Task: estimate the r2SCAN+rVV10 result for C7H7BrO (P21, No. 4).
Answer: average QTAIM charge of C 0.04 e, average QTAIM charge of H 0.14 e, average QTAIM charge of O -1.19 e and average QTAIM charge of Br -0.10 e

Task: estimate the r2SCAN+rVV10 result for Fr2P3 (Fmmm, No. 69).
Answer: average QTAIM charge of Fr 0.76 e and average QTAIM charge of P -0.51 e

Q: What does r2SCAN+rVV10 give for Cs3CaMg2Cl9 (P-3m1, No. 164)?
A: The average QTAIM charge of Cs is 0.87 e, the average QTAIM charge of Ca is 1.59 e, the average QTAIM charge of Mg is 1.75 e and the average QTAIM charge of Cl is -0.86 e.

Q: What does r2SCAN meta-GGA give for CaYCo2Si4 (Amm2, No. 38)?
A: The average QTAIM charge of Ca is 1.36 e, the average QTAIM charge of Y is 1.71 e, the average QTAIM charge of Co is -0.96 e and the average QTAIM charge of Si is -0.29 e.